First-principles data

formula & system & method & remark & transition level above valence band of 4H-SiC (+2/0) [eV] & transition level below conduction band of 4H-SiC (+2/0) [eV] & transition level above valence band of amorphous SiO2 (+2/0) [eV] & transition level below conduction band of amorphous SiO2 (+2/0) [eV] \\
\hline
an O vacancy near the interface of SiO2 on the polar faces of 4H-SiC & 3.8 Å into the amorphous SiO2 from interface 2, the C face, (000-1), of 4H-SiC against SiO2, at a site bonded to 2 Si & hybrid DFT (HSE06) & one site in one model; this method missed its lab check & 1.47 & 1.67 & 3.68 & 3.79 \\